First-principles data

monoclinic HfO2 (No. 14), Ni-on-Hf substitution, net spin moment: 2 μB for charge +2, 1 μB for charge +1 | HSE (remark: the same atoms are lower as another defect; the carrier changes its orbital on the way; a real capture probably passes through an excited state; the host also self-traps holes; such barriers missed their lab check, and real ones can be far lower) | classical hole-capture energy barrier from the crossing of the configuration-coordinate curves, initial charge +1 0.13 eV